Calculated properties

| formula | space group | system | theory | remark | result |
|---|---|---|---|---|---|
| tetragonal MgCoGe | P4/nmm | V$_\text{Co}^{0}$, Co-rich | DFT-r2SCAN | - | defect formation energy 0.73 eV |
| alumotantite (aluminum tantalate) | - | V$_\text{O}$, site 8d at 0.23 0.19 0.08 | DFT-HSE06 | further charges may be stable | transition level above valence band (+2/+1) 3.84 eV; transition level below conduction band (+2/+1) 1.12 eV; transition level above valence band (+1/0) 4.14 eV; transition level below conduction band (+1/0) 0.82 eV |